Simulation summary

formula; case; theory; remark; energy required to desorb the volatile reaction product [eV]
SiO₂ (amorphous, OH surface density 4.1/nm²); "etch step (*O)SiF3 + PF5(g) → *OPF4 + SiF4(g) (PF5 breaking the last Si-O back bond; once the site has reacted with 2 HF), Si center with bond distances of 1.56, 1.57 and 1.57 Å to F and 1.60 Å to O before reaction, 1.60 Å bond cleaved, 1.45 nm² simulation cell"; HSE06-D3(BJ)//r2SCAN+rVV10 with a ωB97M-V cluster correction; "not checked against measurements; a better way to the gas may need less; one patch of a glass that a learned potential made; one site of one small amorphous model; the surface is metastable, as it has a lower form"; 0.24